Computed values

Calculations on the (100) surface of CoCrAs2 [Pmn21] (5.2 Å film) with DFT (LDA) yield a density of states within about 0.4 eV of the Fermi level of 0.999 states/eV per atom, a spin polarisation near the Fermi level of 8.73 % and a largest spin moment on one atom of 2.829 μB.

Calculations on the (11-20) surface of LaInAl [P-6m2] (11.9 Å film) with PET-OMat-S (machine-learned potential) yield a surface energy of 0.87 J/m².

With DFT (r2SCAN), we obtain for the (11-20) surface of Sc2PAs [R-3m] (5.6 Å film) a work function of 4.30 eV.

Calculations on Mg8SiSn3 [Pm-3m] with DFT (r2SCAN) yield a formation energy of -0.23 eV per atom.

Calculations on Ba3GeO5 [P-43m] with rMS-RPBEl yield a calculated widest gap near the Fermi level of 3.031 eV and a calculated gap between filled and empty levels of 3.031 eV.

With hybrid DFT (HSE06), we obtain for ordered ZnS0.6Te0.4 [Cm] a lattice constant a of 7.001 Å, a lattice constant b of 4.042 Å and a lattice constant c of 16.71 Å.

With HLE17, we obtain for ordered Mg0.75Zn0.25S0.75Te0.25 [Pm] a calculated band gap of 3.04 eV.

Calculations on a 2D sheet of MnAlTe4 (manganese aluminum telluride) [P2/m] (2-layer slab) with r2SCAN+rVV10 yield a mean distance to the nearest neighbour of 2.711 Å, a height between the outermost atoms of 9.262 Å and a mean spacing of the layers of 6.075 Å.

With DFT (r2SCAN), we obtain for La2FeIr3P4 [P-4m2] a density of states within about 0.4 eV of the Fermi level of 0.458 states/eV per atom.

Calculations on the (11-20) surface of SrPdSb [P63/mmc] (4.5 Å film) with HISS yield a density of states within about 0.4 eV of the Fermi level of 0.623 states/eV per atom.

Calculations on neutral interstitial Hg (Hg_i) in CdHg3Zn2Te6 (cadmium mercury zinc telluride) [Pm] (cell size N_atoms = 24) with hybrid DFT (HSE06) (remark: doubtful: the run may have ended in a false, metastable or unconverged electronic or spin state) yield a calculated gap between filled and empty levels of 0.000 eV.

With DFT (PBEsol), we obtain for W4MoGe5Si5 [Cm] a density of states within about 0.4 eV of the Fermi level of 0.193 states/eV per atom.

With hybrid DFT (HSE06), we obtain for the (100) Ag2HgSiSe4 surface [I-42m] (5.8 Å slab) an electron affinity of 4.25 eV.

Calculations on a neutral Zr-site vacancy (V_Zr) in Zr2Nb5C3 (zirconium niobium carbide) [R-3m] (cell size N_atoms = 40) with r2SCAN+D3(BJ)-ATM yield a density of states within about 0.4 eV of the Fermi level of 0.680 states/eV per atom.

Calculations on Mg3Zn3S4Se2 [P3m1] with MACE-MPA-0 (machine-learned potential) yield a shear modulus (Hill average) of 21.50 GPa, a Young's modulus (Hill average) of 57.21 GPa, an elastic constant C11 of 88.27 GPa, an elastic constant C12 of 43.35 GPa, an elastic constant C13 of 36.35 GPa and an elastic constant C33 of 97.12 GPa.

With hybrid DFT (HSE06), we obtain for a neutral Rh-site vacancy (V_Rh) (site 1 of 3) in La2HfRh4Ge3 (lanthanum hafnium rhodium germanide) [P-4m2] (30-atom cell, chemical potentials of the pure elements) (remark: doubtful: it includes the strain energy of another functional's geometry) a formation energy of 2.56 eV.

Calculations on vanadium on the Sc site in NiAs-type scandium monotelluride (1 in every 24 substituted) with DFT (PBEsol) yield a substitution energy of 2.36 eV.

Calculations on the Co-Ru-Cu compound CoRuCu10 [Cm] with hybrid DFT (HSE06) yield a formation energy of 0.10 eV per atom.

With r2SCANh, we obtain for a neutral O-site vacancy (V_O) in SrFeO6I [P312] (cell size N_atoms = 27) (remark: not the ground state) a calculated widest gap near the Fermi level of 2.377 eV, a calculated gap between filled and empty levels of 2.377 eV, a net spin moment of the cell of 15 μB and a largest spin moment on one atom of 4.097 μB.

Calculations on a sheet of BiSbSe3 with HSE06@PBE yield an ionization potential of 5.95 eV.

With r2SCAN+rVV10, we obtain for laitakarite (Bi4Se3) a lattice constant a of 4.275 Å and a lattice constant c of 40.59 Å. In the lab, Bi4Se3 (R-3m) shows a = 4.27, c = 39.97 Å (laitakarite type).

With r2SCAN+SOC, we obtain for P substituting for C (site 1 of 3) in Nb6C3N [R3] (1 in 12) a substitution energy of 1.11 eV.

Calculations on the (110) surface plane of Y-Sc-Au-Ag compound YScAuAg [F-43m] (7.4 Å slab) with HISS (remark: doubtful: it includes the strain energy of another functional's geometry) yield a surface energy of 1.16 J/m².

With DFT (r2SCAN), we obtain for the (100) surface of CaZn2GaAl [I-4m2] (4.1 Å film) a work function of 3.63 eV.

Calculations on the (101) surface plane of Hf3Ge2 (hafnium germanide) [P4/mbm] (9.7 Å slab) with DFT (PBEsol) yield a work function of 3.80 eV.

With DFT (r2SCAN), we obtain for the Au-Cu compound Au3Cu2 [C2/m] a lattice constant a of 8.475 Å, a lattice constant b of 3.999 Å, a lattice constant c of 5.918 Å, a density of 15.64 g/cm³, a mean distance to the nearest neighbour of 2.672 Å and a β of the conventional cell of 130.5 °.

With DFT (PBEsol), we obtain for the Pt-Ni-Cu compound Pt2NiCu3 [I4_1/amd] a volume of 12.5 Å³ per atom.

With r2SCAN+D4, we obtain for Ag3Cu2Al3 [P3m1] a density of states within about 0.2 eV of the Fermi level of 0.290 states/eV per atom.

With DFT (r2SCAN), we obtain for the Ba-Au-Zn compound BaAu11Zn [C2/m] a density of states within about 0.4 eV of the Fermi level of 0.265 states/eV per atom.

With DFT (PBEsol), we obtain for the (110) surface plane of Sc-Zr-Zn compound ScZr5Zn4 [P4/mmm] (6.9 Å slab) a surface energy of 1.70 J/m².

With TASK, we obtain for Sb on the Te site (Sb_Te) in YSiTe3 [P-31m] (1 in every 18 substituted) a net spin moment of the cell of 0.998 μB and a largest spin moment on one atom of 0.318 μB.

With DFT (r2SCAN), we obtain for the (100) surface plane of In-Sn compound In2Sn5 [Immm] (8.5 Å slab) a surface energy of 0.28 J/m².